Compound, Case, Method, Remark, Result
reaction CHClI2(g) + e⁻ → CClI2(g) + H⁻(g), -, PBE0-D3(BJ)//ωB97X-D3(BJ), not checked against measurements, "E_th (thermochemical, 0 K) 3.12 eV"
*CHNH → *HCN + *H over Ru(10-11), -, RPBE//rev-vdW-DF2, not checked against measurements, ΔE of reaction with adsorbates at infinite separation 0.04 eV
reaction of Si(OH)3-OH with HF in water that breaks the Si-O bond, "with 3 extra explicit water molecules and 1 M etchant, via an associative route", B3LYP-D4/C-PCM, this method missed its lab check, Gibbs free energy increase at 25 °C between the two points that define the ωB97M-V barrier 66.6 kJ/mol
gaseous TiHF, name: fluorohydridotitanium, B2GP-PLYP-D3(BJ)//ωB97X-D3(BJ), not checked against measurements, first vertical ionization energy 7.88 eV; adiabatic ionisation potential (AIP) 7.65 eV; vertical electron affinity 0.52 eV